With r²SCAN, we obtain for neutral $\mathrm{O_{i}}$ in tetragonal Ga$_2$InY$_5$ (space group #140) (32-atom cell) a maximum change in position of a host atom of 0.152 Å. With HSE06, we obtain for $\mathrm{N_{O}}$ (2-fold site) in orthorhombic GdSeO$_3$Cl (space group #62) (1 in 12) a substitution energy of 4.83 eV. With HSEsol, we obtain for the (100) face of tetragonal SnZn$_2$GeAs$_4$ (space group #82) (14.4 Å film) an EA of 4.55 eV. With r²SCAN+SOC, we obtain for tetragonal Ga$_3$Y$_4$Mg (space group #123) a density of states N(E) averaged over approximately E$_F$ ± 0.4 eV of 0.511 states/eV per atom. With r²SCAN, we obtain for $\mathrm{W_{V}}$ in scheelite-type scandium vanadate (space group #88) (1 in 8) a total magnetization of the cell of 1 μ_B and a maximum site-projected spin moment of 0.743 μ_B. With r²SCAN+rVV10, we obtain for a neutral O vacancy (4-fold site) in BiFeAl2O6 (space group R3) (40-atom cell) (remark: not the ground state) a total magnetization of the cell of 18 μ_B and a maximum site-projected spin moment of 3.920 μ_B. Calculations on a neutral H interstitial in La8As3PS4 (space group R-3m) (32-atom cell) with r²SCAN yield a density of states N(E) averaged over approximately E$_F$ ± 0.4 eV of 0.358 states/eV per atom. With PBEsol, we obtain for neutral $\mathrm{Y_{Au}}$ (site 2 of 3) in orthorhombic ZnAu$_3$Y$_4$ (space group #25) (32-atom cell) a density of states N(E) averaged over approximately E$_F$ ± 0.4 eV of 0.893 states/eV per atom. With LDA, we obtain for PbCd3Se4 (space group Pm) (remark: doubtful: it includes the strain energy of another functional's geometry) a heat of formation of -0.42 eV/atom. With LDA, we obtain for trigonal GaSc$_2$F$_9$ (space group #164) a Debye temperature from elastic constants of 514.4 K. With HSE06, we obtain for $\mathrm{Sb_{Te}}$ in monoclinic Sn$_2$SSe$_2$Te (space group #12) (1 in 4) a calculated energy of the lowest unoccupied state relative to the highest occupied state of 0.000 eV. With BEEF-vdW, we obtain for neutral $\mathrm{V_{Fe}}$ in tetragonal FeAcSrO$_4$ (space group #107) (35-atom cell) a density of states N(E) averaged over approximately E$_F$ ± 0.4 eV of 0.336 states/eV per atom, a spin polarization near the Fermi level of -37.49 %, a total magnetization of the cell of 15.52 μ_B and a maximum site-projected spin moment of 3.116 μ_B.